## Al2NiRu, slab model of the (110) surface, thickness ≈ 10 Å, Co substituted for the outermost Al
PBEsol results
net moment: 0.5 μB/atom

## Co12IrPd3 [P-6m2]
PBEsol results
net moment: 1.3 μB/atom